Computed values

## cubic Fe<sub>2</sub>CoGa (F-43m, No. 216), (110) facet
DFT (r2SCAN) results
work function Φ: 4.66 eV

## hexagonal Bi<sub>2</sub>Ge<sub>3</sub>O<sub>9</sub> (P6<sub>3</sub>/m, No. 176)
hybrid DFT (HSE06) results
net magnetic moment μ: 0.00 μB/atom

## Ba2MnO3 (C2/c)
r2SCAN+U results
net magnetic moment μ: 0.00 μB/atom

## Nb3Au2 (I4/mmm)
the Boltzmann equation for a metal (on r2SCAN's electron-phonon coupling, with PBEsol's spin-orbit correction) results
r2SCAN electron mean free path at 300 K, including any spin-orbit correction: 4.8 nm
phonon-limited electrical resistivity at 300 K (r2SCAN, including any spin-orbit correction): 31.87 μΩ·cm
r2SCAN square-wire resistivity ρ (w = 8 nm, T = 300 K, any SOC correction included): 40.3 μΩ·cm
Drude relaxation time at 300 K (r2SCAN, with any spin-orbit correction): 8.9 fs
r2SCAN electrical resistivity anisotropy ratio (max/min, including any SOC correction): 1.61
r2SCAN electron-phonon resistivity at 300 K in the lowest-resistivity direction, including any SOC correction: 27.86 μΩ·cm